With rev-vdW-DF2, we obtain for an ordered monolayer of the thiol C6H5F9S (R-SH → RS* + H*, R = 1H,1H,2H,2H-perfluorohexyl, H* on a surface anion) on unmodified HfO<sub>2</sub>(001) in the monoclinic phase (2.53 molecules per nm², 2 per cell) (remark: this kind of calculation missed its lab check; such changes were mostly too negative; the surface may rebuild to a lower form) a change in work function on coating (the step in the vacuum level, with no band bending) of -0.13 eV.